{"compound": "SnSi5", "space_group": "Imm2, #44", "method": "PET-OMat-S (machine-learned potential)", "volume [Å³ per atom]": 23}
{"compound": "tantalum arsenide (TaAs)", "system": "(100)-oriented film, thickness of about 9 Å, with substitution of the outermost As by Ge", "method": "RPBE", "density of states within about 0.2 eV of the Fermi level [states/eV per atom]": 0.651}
{"compound": "In2SeS", "space_group": "R3m, #160", "system": "free-standing 2D crystal, 2 monolayers", "method": "r2SCAN+D3(BJ)", "remark": "doubtful", "ionization potential [eV]": 6.3}
{"compound": "NaGa3", "space_group": "Fm-3m, #225", "method": "MACE-MPA-0 (machine-learned potential)", "volume [Å³ per atom]": 20}
{"compound": "Hg5Se2Te3", "space_group": "R3m, #160", "method": "PET-MAD-S 1.6 (machine-learned potential)", "remark": "without LO-TO splitting", "top optical phonon [cm⁻¹]": 160}
{"compound": "K5Ca2Bi3", "space_group": "I4/mmm", "method": "PET-OMAD-S (machine-learned potential)", "bulk modulus [GPa]": 16}
{"compound": "Hf3SnSe8", "space_group": "P-3m1, #164", "method": "r2SCAN meta-GGA", "remark": "doubtful: it includes the strain energy of another functional's geometry", "energy of mixing from SnSe2 and HfSe2 in the P-3m1 structure [meV/atom]": 40.06}
{"compound": "C49 hafnium disilicide", "space_group": "Cmcm, #63", "system": "neutral oxygen in an interstitial position (O_i), in the hafnium-rich limit, using a cell of 30 atoms", "method": "MACE-MPA-0 (machine-learned potential)", "defect formation energy [eV]": -1.3}
{"compound": "Ge2TeSe", "space_group": "Pmc2_1, #26", "system": "free-standing 2D crystal, 3 monolayers", "method": "rev-vdW-DF2", "mean distance to the nearest neighbour [Å]": 2.631, "height between the outermost atoms [Å]": 14.42, "mean spacing of the layers [Å]": 5.827}
{"compound": "BaSrZrTiO6", "space_group": "F-43m, #216", "method": "SevenNet-l3i5 (machine-learned potential)", "elastic Debye temperature [K]": 525.7}
{"compound": "TiMn2B6", "space_group": "R-3m, #166", "system": "neutral vacant boron site (Va_B), pure-element reservoirs, 36-atom supercell", "method": "MACE-MPA-0 (machine-learned potential)", "defect formation energy [eV]": 0.9}
{"compound": "FeRh2Sb", "space_group": "I4/mmm", "system": "(100) surface, 6.1 Å film", "method": "DFT (PBE)", "work function [eV]": 4.5}
{"compound": "In5Ga3P4Sb4", "space_group": "Pm, #6", "method": "DFT (PBEsol)", "energy of mixing from In2PSb and Ga2PSb in the R3m structure [meV/atom]": 8.279}
{"compound": "GeSSe", "space_group": "P3m1, #156", "system": "free-standing 2D crystal, 1 ML", "method": "PBE+D3(BJ)", "cleavage energy [J/m²]": 0.4}
{"compound": "Ga2Al2PSb3", "space_group": "P-4m2, #115", "system": "neutral vacant antimony site (Va_Sb) (next to 2 Al and 2 Ga), pure-element reservoirs, 32-atom supercell", "method": "DFT (PBEsol)", "defect formation energy [eV]": 3.0}
{"compound": "Pt3Au", "space_group": "Pm-3m, #221", "method": "EAM (force field)", "volume [Å³ per atom]": 16}